Simulation summary

Crystal; Method; Remark; D-band centre of top-layer Pt relative to the Fermi level [eV]
Pt-alloyed Al(111), with a top-layer Pt fraction of 0.25; r²SCAN+rVV10; the added element's arrangement is assumed; -3.41